Calculated properties

Formula	Space group	System	Functional	Remark	Result
amorphous In-Ga mixed oxide with a molar In-to-Ga ratio of 3:1	-	Ga atom (bonded to 4 O at 1.81 to 1.86 Å) (the 3rd highest in coupling of 3 such), defect-free, quenched sample 7	r²SCAN with semicore states	such values missed their lab check; a learned potential made the glass	⁷¹Ga quadrupole coupling constant (C_Q) -12.9 MHz
hexagonal lanthanum sesquioxide	No. 164	C_{La} center, net spin 2 μB at charge -3 and 1 μB at charge -4	HSE	the same atoms are lower as another defect	charge-state transition level (-4/-3) referenced to the VBM 4.27 eV; charge-state transition level (-4/-3) under the CBM 0.97 eV
initially bare Si(100), with buckled dimers (p(2×2)), then modified (added HCl: 3.4 per nm²)	-	recoil ejection of H from the surface, kick along the outward normal to the H atom, which has 1 H-Si bond to the surface and lies 0.52 Å below the highest atom, 1.18 nm² cell at 0 K	PBEsol on r²SCAN geometries	the same calculation in r2SCAN missed its lab check on differences between elements' cohesive energies	energy to remove a neutral H atom to infinity without relaxation 3.52 eV
amorphous multicomponent oxide with In, Ga and Zn cations in a mole ratio of 1:1:2	-	O atom (bonded to 3 In and 1 Zn; 3.12 Å from the defect) at an O vacancy holding two H (charge +2; as one H on metal and a hydroxyl; the missing O was bonded to 1 Ga and 2 Zn; nearest metals Ga at 1.9 Å, Zn at 2.0 Å, Zn at 2.5 Å, Ga at 3.3 Å and Zn at 3.4 Å)	HSE06 on r²SCAN geometries	such values missed their lab check; a learned potential made the glass	¹⁷O quadrupolar coupling constant C_Q 3.16 MHz
clean InN(0001)-2×2 with In adatoms	-	neutral Si atom on In's site, 1.30 nm² cell	r²SCAN+rVV10	this method missed its lab check; the polar slab has an unscreened field	E_seg, L5 → adatom position (negative if favorable) 2.60 eV; segregation energy from the fifth atomic layer to a top-layer site that bears an adatom (negative if favourable) 0.39 eV; segregation energy from the fifth atomic plane to a 3-fold site in the topmost plane (negative means favourable) 0.55 eV; fifth-to-third atomic layer segregation energy ΔE_seg (negative when energetically favored) -0.37 eV
low-density non-crystalline InGaZnO4 (mass density 5.53 g/cm³)	-	O atom (bonded to 2 Ga; 3.35 Å from the defect) at an O vacancy with one H 4.3 Å away (charge +1; as H on metal; the missing O was bonded to 3 Ga and 1 Zn; the metals nearest to the vacant site are Ga at 2.1 Å, Zn at 2.2 Å, Ga at 2.4 Å, Ga at 2.5 Å and Ga at 3.1 Å)	r²SCAN	not checked against measurements; a learned potential made the glass; the structure isn't a minimum in HSE06; without the cell's charged background, about 0.2 eV higher per unit of positive charge; with the core hole its sign may differ	O 1s binding energy shift without final-state effects, relative to the O average in the defect-free film -0.58 eV; O 1s binding energy shift without final-state effects, relative to the same atom in the absence of the defect 0.15 eV
amorphous In-Ga-Zn oxide (In:Ga:Zn = 3:2:1)	-	O atom (neighbours Ga at 1.85 Å (which has 4 O), Zn at 1.95 Å (4 O), In at 2.23 Å (5 O); 2.53 Å from the defect) at interstitial H (charge -1; as H on metal; nearest metals In at 1.8 Å, Zn at 2.1 Å, Ga at 2.7 Å, Zn at 3.1 Å and Ga at 3.5 Å)	r²SCAN ΔSCF	not checked against measurements; a learned potential made the glass; usually not the lowest form at this charge; without the cell's charged background, about 0.2 eV higher per unit of positive charge	O 1s core-level shift (CLS) from the mean O binding energy in the pristine film -0.38 eV
hydroxylated monoclinic-phase ZrO2(-111) at 2.3 terminal OH, 2.3 bridging OH and 2.3 H2O per nm²	-	reaction O-H* + TiCl4 → O-TiCl3* + HCl (first ligand exchange), 1.33 nm² cell	r²SCAN+rVV10	not checked against measurements; includes a rearrangement of the surface; other bonds change too	adsorption energy E_ads of the reactant (negative = exothermic) -2.24 eV
OH/H-terminated AlN(10-10) (one OH on each surface Al, one H on each surface N)	-	band of the Al-O stretch of OH bonded to Al and Hf (one mode per cell) at the reacting site after the step O-H* + Hf(NMe2)4 → O-Hf(NMe2)3* + HNMe2, 0.9 nm² cell	r²SCAN+rVV10	noisy force constants; the product may have lower forms	harmonic wavenumber 756 1/cm; harmonic wavenumber after deuteration (H → D) 730 1/cm
MoP	P-6m2	free-standing 0.65 nm thick (11-20) film, 4 atomic layers, with 5.6 F atoms/nm² adsorbed in an ordered layer on the top face, 300 K, current along [0001]	r²SCAN	not checked against measurements; very sensitive to the Fermi level	ballistic conductance per unit width G/W 5.77 G₀/nm; conductance per unit cross-section in the ballistic limit 0.690 ×10¹⁵ S/m²; ballistic G/A as a fraction of the bulk value 0.940; fraction of bulk conductivity at the same constant scattering time 0.612; ballistic conductance normalized to the clean-film value in the same crystallographic direction 1.24
SnF4(001)	-	reaction Sn* + 4 F* + 2 SiI4(g) → Sn vacancy + SnF2I2(g) + 2 SiFI3(g) at a top Sn atom (originally bonded to 6 F), 1.65 nm² cell	RPBE//r²SCAN+rVV10	r2SCAN+rVV10 missed its lab check on which materials etch	overall reaction energy, normalized per atom removed -0.85 eV
alpha-aluminum(III) oxide	-	C_{O}–Ga_{Al} pair, charge -1, spin 1/2, about C1 symmetry, nucleus: Al with 5 O at 1.87 to 2.08 Å and 1 C at 1.97 Å, 1.97 Å from the atom with the most spin	r²SCAN on HSE06 geometries	-	e²qQ/h of ²⁷Al -9.99 MHz; net unpaired spin inside the atomic Voronoi polyhedron 0.037 electrons